DFT results

* Zn6STe5 (P3m1), +3% biaxial strain in the (10-10) plane, other dimensions held: Stillinger-Weber (force field) E(ε) − E(0) 20.44 meV per atom, mean in-plane normal stress in the tension-positive convention 3.890 GPa
* scheelite-type potassium tetraoxotechnetate(VII) (I41/a), -0.8% biaxial strain in the (001) plane: PET-OMat-S (machine-learned potential) E(ε) − E(0) 0.226 meV per atom, mean in-plane normal stress in the tension-positive convention -0.258 GPa
* YNiCu (Pmma), +2% biaxial strain in the (100) plane, other dimensions held: SevenNet-0 (machine-learned potential) (remark: doubtful: it relaxed to a cell whose proportions differ from the given one's by over 8%) E(ε) − E(0) 6.176 meV per atom, mean in-plane normal stress in the tension-positive convention 2.670 GPa
* TaVO5 (Pmc21), +1.5% biaxial strain in the (001) plane: DFT (PBEsol) E(ε) − E(0) 1.276 meV per atom, mean in-plane normal stress in the tension-positive convention 1.283 GPa
* Sc3CoAg2 (P4/mmm), +2.25% biaxial strain in the (001) plane, other dimensions held: PET-OMat-S (machine-learned potential) E(ε) − E(0) 10.48 meV per atom, mean in-plane normal stress in the tension-positive convention 3.840 GPa
* cubic potassium chlorostannate (Fm-3m), -2% biaxial strain in the (001) plane: DFT (PBEsol) E(ε) − E(0) 2.286 meV per atom, mean in-plane normal stress in the tension-positive convention -0.538 GPa
* K2CdSiTe4 (I-42m), +3% biaxial strain in the (110) plane, other dimensions held: PET-MAD-S 1.6 (machine-learned potential) E(ε) − E(0) 9.367 meV per atom, mean in-plane normal stress in the tension-positive convention 1.392 GPa
* Mg2ZnHgSe4 (Cm), -2% uniaxial strain along [100]: DFT (r2SCAN) E(ε) − E(0) 2.240 meV per atom, uniaxial tensile stress (negative in compression) -1.330 GPa
* pyrochlore bismuth tin oxide, +1% biaxial strain in the (110) plane: DFT (PBEsol) E(ε) − E(0) 2.084 meV per atom, mean in-plane normal stress in the tension-positive convention 2.720 GPa
* Ca2Au2Cu3 (C2/m), -1.2% uniaxial strain along [001]: SevenNet-0 (machine-learned potential) E(ε) − E(0) 0.522 meV per atom, uniaxial tensile stress (negative in compression) -0.721 GPa
* monoclinic zirconium(IV) oxide, -3% uniaxial strain along [001]: MACE-MPA-0+D3(BJ) (machine-learned potential) E(ε) − E(0) 5.319 meV per atom, uniaxial tensile stress (negative in compression) -4.608 GPa
* Ba3ZnSe4 (R-3c), -0.8% uniaxial strain along [0001]: SevenNet-0+D3(BJ) (machine-learned potential) E(ε) − E(0) 0.334 meV per atom, uniaxial tensile stress (negative in compression) -0.425 GPa
* Ca2BiNbO6 (C2/m), -2% uniaxial strain along [010]: SevenNet-0 (machine-learned potential) E(ε) − E(0) 2.515 meV per atom, uniaxial tensile stress (negative in compression) -2.793 GPa
* ordered Cd0.75Hg0.25Se (Pm), -2.4% biaxial strain in the (100) plane: Stillinger-Weber (force field) E(ε) − E(0) 11.16 meV per atom, mean in-plane normal stress in the tension-positive convention -2.754 GPa
* CoPtAl2 (P21), +1.5% uniaxial strain along [100], other dimensions held: PET-OMat-S (machine-learned potential) E(ε) − E(0) 2.389 meV per atom, uniaxial tensile stress (negative in compression) 3.676 GPa
* Ga2AlAs3 (Cmc21), -1.5% uniaxial strain along [100], other dimensions held: DFT (r2SCAN) E(ε) − E(0) 2.431 meV per atom, uniaxial tensile stress (negative in compression) -2.200 GPa
* LuSe2 (Pmmn), +3% uniaxial strain along [100]: PET-OMat-S (machine-learned potential) (remark: doubtful: the cells may differ in a second way, such as a distortion that only some of them made, so their differences needn't come from the stated change) E(ε) − E(0) -6.900 meV per atom, uniaxial tensile stress (negative in compression) 2.067 GPa
* Cu8Ge (I4/mmm), -0.5% biaxial strain in the (001) plane: PET-MAD-S 1.6 (machine-learned potential) E(ε) − E(0) 0.233 meV per atom, mean in-plane normal stress in the tension-positive convention -0.640 GPa
* Pt4MgGa5 (Cm), +2% uniaxial strain along [001], other dimensions held: CHGNet 0.3.0 (machine-learned potential) E(ε) − E(0) 2.737 meV per atom, uniaxial tensile stress (negative in compression) 2.449 GPa
* L12 VCo3, +1% biaxial strain in the (111) plane: PET-MAD-S 1.6 (machine-learned potential) E(ε) − E(0) 3.469 meV per atom, mean in-plane normal stress in the tension-positive convention 5.188 GPa
* YCuSTe (P21/c), +0.75% shear strain between [010] and [100]: PET-OMat-S (machine-learned potential) E(ε) − E(0) 0.103 meV per atom, shear stress σ_s 0.208 GPa
* ScSb3Se4Te2, two-dimensional structure, +3% uniaxial strain in its plane, at right angles to a shortest lattice vector: MACE-MPA-0+D3(BJ) (machine-learned potential) E(ε) − E(0) 4.246 meV per atom, uniaxial stress (tension positive) 1.570 N/m
* Sc3TaCo4 (P4/mmm), +1% biaxial strain in the (001) plane: MACE-MPA-0 (machine-learned potential) E(ε) − E(0) 2.464 meV per atom, mean in-plane normal stress in the tension-positive convention 2.618 GPa
* In6AlP5Sb2 (R3m), +2.4% biaxial strain in the (0001) plane, other dimensions held: DFT (r2SCAN) E(ε) − E(0) 13.32 meV per atom, mean in-plane normal stress in the tension-positive convention 3.094 GPa
* Ag2HgPbS2Te2 (C2), +2% uniaxial strain along [010], other dimensions held: MACE-MPA-0 (machine-learned potential) E(ε) − E(0) 1.727 meV per atom, uniaxial tensile stress (negative in compression) 0.889 GPa
* Ba2Si3O8 (dibarium trisilicate) (P21), +0.75% biaxial strain in the (001) plane: DFT (r2SCAN) E(ε) − E(0) 0.572 meV per atom, mean in-plane normal stress in the tension-positive convention 0.778 GPa
* Ti3Co2Au3 (P-62m), +1.12% shear strain between [11-20] and [0001]: MACE-MPA-0 (machine-learned potential) E(ε) − E(0) 0.288 meV per atom, shear stress σ_s 0.540 GPa
* Co2NiCu (P21/m), -1.5% uniaxial strain along [100]: EAM (force field) E(ε) − E(0) 1.538 meV per atom, uniaxial tensile stress (negative in compression) -2.902 GPa
* monoclinic FeNbO4 (P2/c), -2% biaxial strain in the (001) plane: MACE-MPA-0 (machine-learned potential) E(ε) − E(0) 8.304 meV per atom, mean in-plane normal stress in the tension-positive convention -6.028 GPa
* cubic Mn3Ga (Fm-3m), +3% biaxial strain in the (111) plane, other dimensions held: DFT (r2SCAN) (remark: doubtful) E(ε) − E(0) 17.16 meV per atom, mean in-plane normal stress in the tension-positive convention 6.488 GPa
* Li6PO5I (F-43m), +1% biaxial strain in the (001) plane: MS0 E(ε) − E(0) 0.055 meV per atom, mean in-plane normal stress in the tension-positive convention 1.164 GPa
* C4H6 (C2/m), -2.25% biaxial strain in the (001) plane, other dimensions held: DFT-LDA E(ε) − E(0) 1.466 meV per atom, mean in-plane normal stress in the tension-positive convention -1.503 GPa